With optB88-vdW, we obtain for the (1 1 1) surface plane of L12-ordered CoPt3 (4.4 Å film) an E_vac − EF of 5.55 eV.